According to PBEsol on rescaled r2SCAN geometries, interstitial Cl (Cl<sub>i</sub>) diffusion in palladium (Pd) (Fm-3m, No. 225) (remark: not checked against measurements; run without spin, though r2SCAN would give the crystal moments) has an activation barrier for 3D migration neglecting zero-point vibrational energy of 0.56 eV and an E<sub>m</sub> for 3D diffusion (incl. r2SCAN ZPE) of 0.54 eV.

According to RPBE on rescaled r2SCAN geometries, Cl migration by the interstitial mechanism in PtAl2 (Fm-3m) (remark: not checked against measurements; a lower, broken-up form of the interstitial isn't counted; an unconverged hop may be higher; the barrier differs much at the rougher settings that chose the path) has an activation barrier for 3D migration neglecting zero-point vibrational energy of 0.27 eV and an E<sub>m</sub> for 3D diffusion (incl. r2SCAN ZPE) of 0.27 eV.

According to DFT (r2SCAN), interstitial H (H<sub>i</sub>) diffusion in iridium monosilicide (IrSi) (Pnma, No. 62) (remark: not checked against measurements) has an activation barrier for 3D migration neglecting zero-point vibrational energy of 0.48 eV and a ZPE-corrected migration barrier for 3D diffusion of 0.50 eV.

At the PBEsol on rescaled r2SCAN geometries level, interstitial F (F<sub>i</sub>) diffusion in gold dialuminide (AuAl<sub>2</sub>) (Fm-3m, No. 225) (remark: not checked against measurements; the barrier differs much at the rougher settings that chose the path; in at least one functional the barrier is too small to resolve) shows an activation barrier for 3D migration neglecting zero-point vibrational energy of -0.02 eV and an E<sub>m</sub> for 3D diffusion (incl. r2SCAN ZPE) of -0.04 eV.

According to PBEsol on rescaled r2SCAN geometries, interstitial I (I<sub>i</sub>) diffusion in scandium trialuminide (Al<sub>3</sub>Sc) (Pm-3m, No. 221) (resting state: I_Al + kicked-out Al) (remark: not checked against measurements; the small cell strains the interstitial, raising its energy; the small cell strains the saddle, raising its energy) has an activation barrier for 3D migration neglecting zero-point vibrational energy of 1.23 eV and an E<sub>m</sub> for 3D diffusion (incl. r2SCAN ZPE) of 1.22 eV.

At the PBEsol on rescaled r2SCAN geometries level, interstitial H (H<sub>i</sub>) diffusion in titanium trialuminide (TiAl<sub>3</sub>) (I4/mmm, No. 139) (remark: not checked against measurements) shows an activation barrier for 3D migration neglecting zero-point vibrational energy of 0.97 eV and an E<sub>m</sub> for 3D diffusion (incl. r2SCAN ZPE) of 0.96 eV.

At the PBEsol on rescaled r2SCAN geometries level, He migration by the interstitial mechanism in Rh (Fm-3m) (remark: not checked against measurements) shows an activation barrier for 3D migration neglecting zero-point vibrational energy of 0.21 eV and an E<sub>m</sub> for 3D diffusion (incl. r2SCAN ZPE) of 0.17 eV.

According to RPBE on rescaled r2SCAN geometries, interstitial H (H<sub>i</sub>) diffusion in tantalum(III) nitride (TaN) (P-62m, No. 189) (remark: not checked against measurements) has an activation barrier for 3D migration neglecting zero-point vibrational energy of 2.83 eV and an E<sub>m</sub> for 3D diffusion (incl. r2SCAN ZPE) of 2.88 eV.

According to DFT (r2SCAN), B migration by the interstitial mechanism in Cu (Fm-3m) (remark: this method missed its lab check on diffusivities) has an activation barrier for 3D migration neglecting zero-point vibrational energy of 0.95 eV and a ZPE-corrected migration barrier for 3D diffusion of 0.92 eV.

According to r2SCAN+rVV10 on rescaled r2SCAN geometries, S migration by the interstitial mechanism in TiAl (P4/mmm) (remark: not checked against measurements; run without spin, though r2SCAN would give the crystal moments) has an activation barrier for 3D migration neglecting zero-point vibrational energy of 2.00 eV and an E<sub>m</sub> for 3D diffusion (incl. r2SCAN ZPE) of 1.97 eV.

According to DFT (r2SCAN), H migration by the interstitial mechanism in Ir (Fm-3m) (remark: this method missed its lab check on activation energies) has an activation barrier for 3D migration neglecting zero-point vibrational energy of 0.32 eV and a ZPE-corrected migration barrier for 3D diffusion of 0.45 eV.

According to DFT (r2SCAN), He migration by the interstitial mechanism in W (Im-3m) (remark: not checked against measurements) has an activation barrier for 3D migration neglecting zero-point vibrational energy of 0.08 eV and a ZPE-corrected migration barrier for 3D diffusion of 0.07 eV.